{"compound": "a-InGaZnO₄ (cooling rate 270 K/ps)", "system": "O atom (neighbours Ga at 1.78 Å (which has 3 O), Ga at 1.90 Å (4 O), In at 2.26 Å (5 O); 2.83 Å from the defect) at an O vacancy (charge +2; the missing O was bonded to 1 In, 1 Ga and 2 Zn; nearest metals In at 2.2 Å, Ga at 2.4 Å, Zn at 2.4 Å, Zn at 2.5 Å and In at 3.6 Å)", "method": "LAK with a full core hole on r²SCAN geometries", "remark": "such values missed their lab check; a learned potential made the glass", "ΔE_onset (O K-edge XAS, relative to the same atom without the defect) [eV]": -1.30, "change in oxygen K-edge X-ray absorption centroid energy from that of the same atom without the defect [eV]": -0.15}